Computed values

YPtB (Pbca, orthorhombic) was studied in r²SCAN, where its volume equals 17.8 Å³ per atom.
Ba3V4Ag3 (Cmcm, orthorhombic) was studied in r²SCAN, where its volume equals 27.4 Å³ per atom.
BaTi2PdAs4 (Cmcm, orthorhombic) was studied in r²SCAN, where its volume equals 21.5 Å³ per atom.
Within r²SCAN, Y3MgSn2 (P-3m1, trigonal) is found to have a volume of 26.6 Å³ per atom.